- hydroxylated m-HfO2(-111), OH_t = 2.3 nm⁻² and OH_br = 2.3 nm⁻² (t = terminal, br = bridging), reaction O-H* + Hf(NMe2)4 → O-Hf(NMe2)3* + HNMe2 (first ligand exchange), in-plane supercell area 1.31 nm²: ωB97M-V//r²SCAN+rVV10 (remark: r2SCAN+rVV10 missed its lab check on barriers; includes a rearrangement after desorption) overall barrier (largest rise from any state to a later one, desorption included) 0.12 eV
- N diffusion into the Rh(100) surface, from the most stable adsorbed state of N to its most stable absorbed state at depth ≤ 2.15 Å, at 1.7 atoms/nm²: BEEF-vdW on rescaled rev-vdW-DF2 geometries overall barrier (without zero-point energy) 1.49 eV
- out-diffusion of oxygen at the (0001) face of ruthenium, adsorbate density 5.2 O nm⁻² (3/cell), subsurface-to-surface path of the weakest-bound atom between its lowest-energy sites, initial depth up to 2.15 Å, remaining adsorbates on the surface: BEEF-vdW on rescaled rev-vdW-DF2 geometries (remark: not checked against measurements) overall barrier (without zero-point energy) 0.68 eV
- OH-terminated SiO2(101) (α-cristobalite, single silanols, 4.9 OH nm⁻²), etch step (*O)2Si(OH)2 + H2O(g) + NH3(g) → (*O)Si(OH)3 + *OH + NH3(g) (H2O breaking the Si-O back bond, with NH3 as the proton's relay; once the site has reacted with 1 H2O), A_cell = 1.63 nm²: r²SCAN+rVV10 (remark: this method missed its lab check on barriers; a better way to the gas may need less; a higher saddle may lie on the way; the saddle covers only a later part of the step) overall barrier (largest rise from any state to a later one, desorption included) 1.24 eV
- Si(111) with one H on each top Si atom, etch step (*Si)SiCl3 + Cl(g) → *Si• + SiCl4(g) (Cl• breaking the last Si-Si back bond), 1.15 nm² slab cell: HSE06-D3(BJ)//r²SCAN+rVV10 (remark: this method missed its lab check on barriers; a barrierless path may exist; a lower path may exist; semilocal DFT tends to lower or remove radicals' barriers; the saddle covers only part of the step; the saddle may be that of another motion) overall barrier (largest rise from any state to a later one, desorption included) 0.50 eV